Simulation summary

transition-state theory on ωB97M-V//r2SCAN+rVV10 run on a-SiO2 slab with 4.1 surface OH per nm², reaction O-H* + HfCl4 → O-HfCl3* + HCl at a full inhibitor layer of methanesulfonic acid (bound by MeSO3H + OH* → CH3SO3* + H2O; 3.4 per nm²), surface cell area 1.45 nm², p = 10 Pa (remark: not checked against measurements; one patch of a glass that a learned potential made; the slab has a lower form; with estimated vibrations) finished: log10 of the rate constant of the reaction from the adsorbed state in s⁻¹ (250 °C) = -2.4
transition-state theory on optB88-vdW//r2SCAN+rVV10 run on a-Al2O3 slab with 7.2 surface OH per nm², reaction O-H* + Mo(PhEt)2 → O-Mo(PhEt)(PhEt·H)* (Mo(PhEt)2 = bis(ethylbenzene)molybdenum) at a full inhibitor layer of aniline (bound by aniline + OH* → C6H6N* + H2O; 4.5 per nm²), less one molecule per cell,, surface cell area 1.11 nm², p = 10 Pa (remark: not checked against measurements; from a constrained structure, not a true saddle; one patch of a glass that a learned potential made; the slab has a lower form; with estimated vibrations) finished: log10 of the rate constant of the reaction from the adsorbed state in s⁻¹ (250 °C) = -54.5
transition-state theory on rev-vdW-DF2//r2SCAN+rVV10 run on bare Cu(111), reaction [C4H9S]* + Ru(dmbd)(CO)3 → [C4H9S]Ru(dmbd)(CO)2* + CO (Ru(dmbd)(CO)3 = tricarbonyl(2,3-dimethylbutadiene)ruthenium) at a full inhibitor layer of butanethiol (bound by BuSH → C4H9S* + ½ H2; 6.1 per nm²), less one molecule per cell,, 1.48 nm² cell, gas at 10 Pa (remark: not checked against measurements; a higher saddle may lie on the way; a spectator ligand has slipped on or left its metal; with estimated vibrations) finished: log10 of the rate constant of the reaction from the adsorbed state in s⁻¹ (250 °C) = -24.2
transition-state theory on rev-vdW-DF2//r2SCAN+rVV10 run on clean Ru(0001), reaction [C2H3O2]* + AlMe3 → Me* + [C2H3O2]AlMe2* (AlMe3 = trimethylaluminium) at a full inhibitor layer of acetic acid (bound by AcOH → C2H3O2* + ½ H2; 7.6 per nm²), less one molecule per cell,, surface cell area 1.57 nm², p = 10 Pa (remark: not checked against measurements; a higher saddle may lie on the way; an unconfirmed saddle; with estimated vibrations) finished: log10 of the rate constant of the reaction from the adsorbed state in s⁻¹ (250 °C) = 4.9
transition-state theory on ωB97M-V//r2SCAN+rVV10 run on β-Si3N4(0001) with 6.0 OH/nm² and 6.0 NH/nm², reaction Ru(PhEt)(Et-chd) → Ru(PhEt)* + Et-chd (Ru(PhEt)(Et-chd) = (1-ethyl-1,4-cyclohexadiene)(ethylbenzene)ruthenium), surface cell area 1.50 nm², p = 10 Pa (remark: r2SCAN+rVV10 missed its lab check on sticking probabilities; a lower path may exist; from a constrained structure, not a true saddle; the slab has a lower form; with estimated vibrations) finished: log10 of the rate constant of the reaction from the adsorbed state in s⁻¹ (250 °C) = -14.3
transition-state theory on optB88-vdW//r2SCAN+rVV10 run on a-HfO2 slab with 6.7 surface OH per nm², reaction [C6H6N]* + MoO2Cl2 → Cl* + [C6H6N]MoO2Cl at a full inhibitor layer of aniline (bound by aniline + OH* → C6H6N* + H2O; 4.2 per nm²), less one molecule per cell,, surface cell area 1.19 nm², p = 10 Pa (remark: not checked against measurements; from a constrained structure, not a true saddle; one patch of a glass that a learned potential made; the constraint may raise the top; with estimated vibrations) finished: log10 of the rate constant of the reaction from the adsorbed state in s⁻¹ (400 °C) = 5.3